Calculated properties

| crystal | space group | case | functional | remark | result |
|---|---|---|---|---|---|
| monoclinic Zn5PtLa6 | C2/m | neutral zinc self-interstitial, 36-atom host supercell | r2SCAN | - | largest shift of a host atom 1.231 Å |
| monoclinic Sn4Pb4S4TeSe3 | Cm | - | N12 | doubtful: the gap is so narrow that the bands may be inverted | hole mass (harmonic mean over directions) 0.123 m_e |